DFT results

Compound, Symmetry, Method, Volume [Å³/atom]
KRh(SeO4)2, "R-3, No. 148", r2SCAN, 14.3
VPd4Pt3, "Pmmn, No. 59", r2SCAN, 14.8
LiCuF4, "P2_1/c, No. 14", r2SCAN, 11.0
Zr3MnRh2, "Cmmm, No. 65", r2SCAN, 17.8
SrPu2Se4, "Cmcm, No. 63", r²SCAN+rVV10, 29.1
TaNbMoRh, "P4mm, No. 99", r2SCAN, 16.3
Fe2CrO5, "C2/c, No. 15", r²SCAN+U, 10.1
Mg3Ir4Al, "P4/mmm, No. 123", r2SCAN, 14.4
FeRu2Ir, "Pnma, No. 62", r2SCAN, 13.3
Tl2AgCrS4, "C2/c, No. 15", r²SCAN+rVV10, 24.5
Cs2NiCl6, Fm-3m, r²SCAN+U+rVV10, 28.1
ordered CaIn0.5Ga0.5, "Fm-3m, No. 225", r2SCAN, 26.4